{"compound": "Ti2CN", "space_group": "I41/amd", "system": "Ca migration by the vacancy mechanism, an ordered alloy, on Ti's site, paired with a vacancy of Ti", "method": "r²SCAN", "remark": "not checked against measurements", "solute-vacancy binding energy (positive if they attract) [eV]": 0.01}
{"compound": "W₂C", "space_group": "P-31m, no. 162", "system": "Ta diffusion by exchange with a vacancy, substituting for W, as a complex with a vacant W site", "method": "r²SCAN", "remark": "not checked against measurements", "solute-vacancy binding energy (positive if they attract) [eV]": 0.05}